Computed values

[r²SCAN+rVV10] zinc blende AlN:As with As on 8.33% of anion sites, Al₄₈N₄₄As₄ supercell, cell shape and volume relaxed to zero stress: effective coordination number of Al = 3.8, mean bond length of Al = 1.915 Å, effective coordination number of N = 4.0, mean bond length of N = 1.907 Å, effective coordination number of As = 4.0, mean bond length of As = 2.294 Å
[r²SCAN+rVV10] zinc blende AlN co-doped with 25% Mg and 25% Sn on the cation sites, cell and ions relaxed to zero stress, single Al₂₄Mg₁₂Sn₁₂N₄₈ SQS cell: effective coordination number of Al = 3.9, mean bond length of Al = 1.904 Å, effective coordination number of Sn = 4.0, mean bond length of Sn = 2.061 Å, effective coordination number of Mg = 3.9, mean bond length of Mg = 2.061 Å
[r²SCAN+rVV10] Al,Mo co-doped antipolar orthorhombic Pbca HfO₂ with 12.5% Al and 6.25% Mo on the cation sites, cell and ions relaxed to zero stress, single Hf₂₆Al₄Mo₂O₆₄ SQS cell: effective coordination number of Al = 5.2, mean bond length of Al = 1.951 Å, effective coordination number of Hf = 6.8, mean bond length of Hf = 2.126 Å, effective coordination number of Mo = 5.6, mean bond length of Mo = 1.926 Å
[r²SCAN+rVV10] rock salt AlN with Zn on 4.17% of the cation sites and Ge on 4.17% of the cation sites, stress-free, one quasi-random Al44Zn2Ge2N48 cell: effective coordination number of Al = 6.0, mean bond length of Al = 2.021 Å, effective coordination number of Ge = 6.0, mean bond length of Ge = 2.007 Å, effective coordination number of Zn = 6.0, mean bond length of Zn = 2.121 Å
[r²SCAN+rVV10] antipolar o-Hf₀.₅Zr₀.₅O₂ (Pbca) doped with 3.12 cat.% Al and with H on 1.56% of the anion sites, cell and ions relaxed to zero stress, single Zr₁₆Hf₁₅AlO₆₃H SQS cell: effective coordination number of Al = 5.7, mean bond length of Al = 1.974 Å, effective coordination number of Hf = 6.9, mean bond length of Hf = 2.134 Å, effective coordination number of Zr = 6.8, mean bond length of Zr = 2.142 Å
[r²SCAN+rVV10] antipolar orthorhombic (Pbca) ZrO2 with Al on 6.25% of the cation sites and Ta on 6.25% of the cation sites, clamped to the polar phase's (001) plane at +2% biaxial strain, in its own lowest orientation, one quasi-random Zr28Al2Ta2O64 cell: effective coordination number of Al = 4.7, mean bond length of Al = 1.928 Å, effective coordination number of Zr = 6.7, mean bond length of Zr = 2.159 Å, effective coordination number of Ta = 6.7, mean bond length of Ta = 2.056 Å
[r²SCAN+rVV10] sphalerite-structure AlN:Fe (4.17 at.% of cations), cell and ions relaxed to zero stress, single Al₄₆Fe₂N₄₈ SQS cell: effective coordination number of Al = 4.0, mean bond length of Al = 1.890 Å, effective coordination number of Fe = 4.0, mean bond length of Fe = 1.956 Å, effective coordination number of N = 4.0, mean bond length of N = 1.893 Å
[r²SCAN+rVV10] AlN, layered hexagonal, buckling suppressed by constraint, cation-site dopants Ca (16.7%) and Ti (16.7%), epitaxially strained to the (0001) plane of the wurtzite phase at +2% biaxial strain, single Al₃₂Ca₈Ti₈N₄₈ SQS: effective coordination number of Al = 3.8, mean bond length of Al = 1.897 Å, effective coordination number of Ca = 4.7, mean bond length of Ca = 2.211 Å, effective coordination number of Ti = 4.1, mean bond length of Ti = 1.941 Å